First-principles data

When a (001) thin film of NiPtCo (about 13 Å thick ({0001} on the underlying hexagonal axes)) is calculated with PW91, the density of states within about 0.2 eV of the Fermi energy is 1.243 states/eV per atom, the spin polarization near E_F is -67.53 % and the highest spin magnetic moment among all atomic sites is 1.927 μB. When a (110)-oriented surface of bcc wolfram (8.9 Å film) is calculated with SCAN, the density of states within about 0.2 eV of the Fermi energy is 0.684 states/eV per atom. We ran DFT-r2SCAN on a (010)-oriented surface of orthorhombic PdPtGeSi [Pmc21] (12.2 Å film) (remark: doubtful) and found that its density of states within about 0.2 eV of the Fermi energy is 0.363 states/eV per atom. We ran PBE+D3(BJ) on monoclinic NbScS4 [P2/m] and found that its density of states within about 0.2 eV of the Fermi energy is 0.133 states/eV per atom. We ran DFT-r2SCAN on FeB-type lanthanum monosilicide and found that its density of states within about 0.2 eV of the Fermi energy is 0.795 states/eV per atom. We ran DFT-PBEsol on a (001)-oriented surface of monoclinic NiPdSi2 [P21/m] (5.8 Å film) and found that its density of states within about 0.2 eV of the Fermi energy is 0.510 states/eV per atom. We ran DFT (LDA) on a 2D sheet of 4H-niobium(IV) selenide (1 layer) and found that its density of states within about 0.2 eV of the Fermi energy is 0.927 states/eV per atom. We ran DFT-r2SCAN on a (100)-oriented surface of tetragonal AgThPO [P4/nmm] (5.9 Å film) and found that its density of states within about 0.2 eV of the Fermi energy is 0.187 states/eV per atom. When a (100)-oriented surface of orthorhombic PtTiSi2 [Pmn21] (4.0 Å film) is calculated with RPBE, the density of states within about 0.2 eV of the Fermi energy is 0.549 states/eV per atom. When the (11-20) surface of Ba2PtAuAs2 [P-6m2] (8.8 Å film) is calculated with DFT-PBEsol, the density of states within about 0.2 eV of the Fermi energy is 0.589 states/eV per atom. When tetragonal CdAg2Li [P4/mmm] is calculated with PBE+D3(BJ), the density of states within about 0.2 eV of the Fermi energy is 0.301 states/eV per atom and the Fermi velocity averaged over the Fermi surface is 10.49 10⁵ m/s. When a 2D sheet of monoclinic TaHfSe4 [P2/m] (2 layers) is calculated with PBE+D3(BJ), the density of states within about 0.2 eV of the Fermi energy is 0.374 states/eV per atom.